O vacancy near the interface of SiO2 on Si0.75Ge0.25(001) strained to Si, 5.7 Å into the amorphous SiO2 from interface 1, total charge 0, reaction: Si-Si + H2 → Si-H + H-Si by r2SCAN + harmonic transition-state theory (remark: one path at one site in one model; only H's modes are counted; no tunnelling; not checked against measurements) -> deuterium kinetic isotope effect (k_H/k_D) on the forward rate constant at 125 °C 2.3, deuterium kinetic isotope effect (k_H/k_D) on the forward rate constant at 400 °C 2.1, reverse H/D kinetic isotope effect at 125 °C 2.6, reverse H/D kinetic isotope effect at 400 °C 1.9
threefold-coordinated Si with two C and one N neighbours and an unpaired dangling bond, near the nitrided SiO2/4H-SiC(11-20) interface, 0.6 Å into the 4H-SiC from interface 2, total charge 0, reaction: Si• + NH3 → Si-NH2 + H by r2SCAN + harmonic transition-state theory (remark: one path at one site in one model; the bonds that change differ from those named; only H's modes are counted; no tunnelling; not checked against measurements) -> deuterium kinetic isotope effect (k_H/k_D) on the forward rate constant at 125 °C 5.6, deuterium kinetic isotope effect (k_H/k_D) on the forward rate constant at 400 °C 2.8, reverse H/D kinetic isotope effect at 125 °C 0.8, reverse H/D kinetic isotope effect at 400 °C 1.1